DFT results

| crystal | system | theory | remark | result |
|---|---|---|---|---|
| glassy Hf33.33O66.67 (at.%) | Pt at the Hf position, averaged over sites | r²SCAN | the same calculation in HSE06 failed its lab check; a learned potential made the glass | transition level (2-/4-) above Ev 2.89 eV |
| amorphous Hf2Si2O5N2 | Ga on Si's site, mean over sites | HSE06 | this method failed its lab check in oxides; a learned potential made the glass | transition level (-/3-) above Ev 3.92 eV; transition level (-/3-) below Ec 0.47 eV |
| glassy Te33.33O66.67 (at.%) | O-site vacancy, averaged over sites | r²SCAN | the same calculation in HSE06 failed its lab check; a learned potential made the glass | transition level (2+/2-) above Ev 1.79 eV |
| amorphous Y2O3 | C on O's site, mean over sites | HSE06 | this method failed its lab check; a learned potential made the glass | double donor level (2+/+) above Ev 2.94 eV; double donor level (2+/+) below Ec 2.25 eV; donor level (+/0) above Ev 3.45 eV; donor level (+/0) below Ec 1.75 eV; acceptor level (0/-) above Ev 3.50 eV; acceptor level (0/-) below Ec 1.70 eV |